Simulation summary

When Ga (111) [Cmce] on a NaScO₂ (101̄4) [R3̄m] substrate is calculated with r2SCAN+rVV10, the minimum distance across the interface d_min is 1.99 Å and the interface dipole (ID) is 2.27 eV. We ran r2SCAN+rVV10 on KMgF₃ (100) [Pm3̄m] on a Rb₂CaH₄ (001) [I4/mmm] substrate and found that its work of separation W_sep is 0.414 J/m², its minimum distance across the interface d_min is 2.05 Å and its interface dipole (ID) is 0.852 eV. When the interface of In₀.₃₁₂₅Ga₀.₆₈₇₅As₀.₁₈₇₅Sb₀.₈₁₂₅ with In₀.₁₂₅Ga₀.₈₇₅Sb (substrate: GaSb(001)) is calculated with HSE06+SOC, the barrier height for electrons going from In₀.₃₁₂₅Ga₀.₆₈₇₅As₀.₁₈₇₅Sb₀.₈₁₂₅ to In₀.₁₂₅Ga₀.₈₇₅Sb is 0.233 eV, the barrier height for holes going from In₀.₃₁₂₅Ga₀.₆₈₇₅As₀.₁₈₇₅Sb₀.₈₁₂₅ to In₀.₁₂₅Ga₀.₈₇₅Sb is -0.0726 eV, the calculated band gap Eg of In₀.₃₁₂₅Ga₀.₆₈₇₅As₀.₁₈₇₅Sb₀.₈₁₂₅ is 0.292 eV and the calculated band gap Eg of In₀.₁₂₅Ga₀.₈₇₅Sb is 0.453 eV. We ran r2SCAN+rVV10 on ZrSeS/ZrS₂ bilayer and found that its interlayer binding energy per unit area is 13.5 meV Å⁻², its interface spacing is 3.30 Å and its interfacial dipole shift is -0.00770 eV. When P63/mmc Co(0001) on P4/mmm TiAlN2(001) [rock salt (100)] is calculated with r2SCAN+rVV10, the work of separation W_sep is 3.26 J/m², the minimum distance across the interface d_min is 2.11 Å and the contact potential difference Φ(Co) − Φ(TiAlN₂) is 3.50 eV. We ran r2SCAN+rVV10 on Fm-3m NaCl(110) on Pnma SnS(100) and found that its work of separation W_sep is 0.293 J/m², its minimum distance across the interface d_min is 3.05 Å and its interface dipole (ID) is 0.265 eV. When P63/mmc MoSe2(0001) on Pmc21 ScAlN2(100) [wurtzite (11-20)] is calculated with r2SCAN+rVV10 with HSE06 band edges, the barrier height for holes going from MoSe₂ to ScAlN₂ is -0.689 eV and the barrier height for electrons going from ScAlN₂ to MoSe₂ is -3.50 eV. When Lu₂O₃ (110) [Ia3̄] on top of MgTiO₃ (101̄4) [R3̄] is calculated with r2SCAN+rVV10 with HSE06 band edges, the barrier height for holes going from Lu₂O₃ to MgTiO₃ is 0.827 eV and the barrier height for electrons going from MgTiO₃ to Lu₂O₃ is 1.28 eV. We ran r2SCAN meta-GGA on the (0001) surface of CsK2LuNb2O8 (space group P-3) and found that its surface energy γ is 0.39 J/m². We ran r2SCAN+rVV10 on F-43m ZnS(111)A on P-3m1 SnSe2(0001) and found that its work of separation W_sep is 0.409 J/m², its minimum distance across the interface d_min is 2.78 Å and its interface dipole (ID) is 0.171 eV. We ran r2SCAN+rVV10 with HSE06 band edges on a VN (100) contact to 1L MoSi₂N₄ (remark: this method failed a lab check: a barrier's change between two contacts, against spectra) and found that its ΦBn is 0.127 eV and its ΦBp is 2.25 eV. When Ru on Si(001) is calculated with r2SCAN meta-GGA, the energy per unit interface area is -0.498 J/m². When the interface of Al₀.₁₈₇₅Ga₀.₈₁₂₅Sb with Al₀.₈₁₂₅Ga₀.₁₈₇₅Sb (substrate: GaSb(001)) is calculated with HSE06+SOC, the barrier height for electrons going from Al₀.₁₈₇₅Ga₀.₈₁₂₅Sb to Al₀.₈₁₂₅Ga₀.₁₈₇₅Sb is 0.291 eV, the barrier height for holes going from Al₀.₁₈₇₅Ga₀.₈₁₂₅Sb to Al₀.₈₁₂₅Ga₀.₁₈₇₅Sb is 0.280 eV, the calculated band gap Eg of Al₀.₁₈₇₅Ga₀.₈₁₂₅Sb is 0.800 eV and the calculated band gap Eg of Al₀.₈₁₂₅Ga₀.₁₈₇₅Sb is 1.37 eV. We ran r2SCAN+rVV10 on Fm-3m Rb2S(111) on Fm-3m Rb2Se(111) and found that its work of separation W_sep is 0.460 J/m², its minimum distance across the interface d_min is 3.31 Å and its interface dipole (ID) is 0.0456 eV. When MoLa₂N₃ (space group Immm) (partner: MgO(001), face: (0 1 0)) is calculated with a learned potential, on a structure that it relaxed and DFT didn't, the Wad on MgO(001) (MLIP energies and relaxed geometry, no DFT relaxation) is 0.89 J/m², the wetting ratio with the (001) surface of MgO predicted by a machine-learning force field on a geometry optimised by that force field and not by DFT is 0.25 and the excess energy per unit area of the interface with MgO(001) by a machine-learned force field (MLFF-relaxed, not DFT-relaxed) is 2.04 J/m². We ran r2SCAN+rVV10 on NaCl (100) [Fm3̄m] on a Cu₃TaSe₄ (100) [P4̄3m] substrate and found that its minimum distance across the interface d_min is 2.44 Å.